Calculations on an In atom (bonded to 5 O at 2.09 to 2.13 Å) in low-density non-crystalline InGaZnO4 (mass density 4.75 g/cm³) (pristine structure from quench run 3) with r2SCAN (remark: such values missed their lab check, which had only other elements; a learned potential made the glass) yield a C_Q(¹¹⁵In) of 175 MHz and a quadrupolar asymmetry parameter ηQ of 0.31.